Calculated properties

With DFT (r2SCAN), we obtain for RhCuGe2 (Pmc2_1, orthorhombic) a hyperbolic window width of 0.00 eV and an average interband contribution to Im(ε) in the 800–2500 nm range of 41. With DFT (r2SCAN), we obtain for Ba2InGe2 (P4/mbm, tetragonal) a hyperbolic window width of 0.00 eV and an average interband contribution to Im(ε) in the 800–2500 nm range of 27. Calculations on BaSrAuIn (Amm2, orthorhombic) with DFT (r2SCAN) yield a hyperbolic window width of 0.00 eV and an average interband contribution to Im(ε) in the 800–2500 nm range of 26. Calculations on Y8BSe4S3 (R-3m, rhombohedral) with DFT (r2SCAN) yield a hyperbolic window width of 0.00 eV and an average interband contribution to Im(ε) in the 800–2500 nm range of 18. Calculations on HfZr2Ga (P4/mmm, tetragonal) with DFT (r2SCAN) yield a hyperbolic window width of 0.00 eV and an average interband contribution to Im(ε) in the 800–2500 nm range of 51. With DFT (r2SCAN), we obtain for CrNi2Cu (P4/mmm, tetragonal) a hyperbolic window width of 0.00 eV and an average interband contribution to Im(ε) in the 800–2500 nm range of 66. Calculations on La2MgCu4Al3 (P-4m2, tetragonal) with DFT (r2SCAN) yield a hyperbolic window width of 0.00 eV and an average interband contribution to Im(ε) in the 800–2500 nm range of 41. With DFT (r2SCAN), we obtain for YMgZr (Pmmn, orthorhombic) a hyperbolic window width of 0.00 eV and an average interband contribution to Im(ε) in the 800–2500 nm range of 48. Calculations on AgSb (Cmcm, orthorhombic) with r2SCAN+rVV10 yield a hyperbolic window width of 0.00 eV and an average interband contribution to Im(ε) in the 800–2500 nm range of 38. Calculations on La2Mg3Ni2Ga (Cm, monoclinic) with DFT (r2SCAN) yield a hyperbolic window width of 0.00 eV and an average interband contribution to Im(ε) in the 800–2500 nm range of 36. With DFT (r2SCAN), we obtain for Zr3RhAl3 (Cmcm, orthorhombic) a hyperbolic window width of 0.00 eV and an average interband contribution to Im(ε) in the 800–2500 nm range of 33. Calculations on Sr2Rh3Ge (R-3m) with DFT (r2SCAN) yield a hyperbolic window width of 0.00 eV and an average interband contribution to Im(ε) in the 800–2500 nm range of 33. Calculations on Rh2PtZn3 (P-3m1) with DFT (r2SCAN) yield a hyperbolic window width of 0.00 eV and an average interband contribution to Im(ε) in the 800–2500 nm range of 17. Calculations on La2RhAu3Ga4 (P-4m2, tetragonal) with DFT (r2SCAN) yield a hyperbolic window width of 0.00 eV and an average interband contribution to Im(ε) in the 800–2500 nm range of 42. With DFT (r2SCAN), we obtain for Mg14InBi (P-6m2, hexagonal) a hyperbolic window width of 0.00 eV and an average interband contribution to Im(ε) in the 800–2500 nm range of 80. With DFT (r2SCAN), we obtain for Mg3Ag12Al (P4/mmm, tetragonal) a hyperbolic window width of 0.00 eV and an average interband contribution to Im(ε) in the 800–2500 nm range of 12.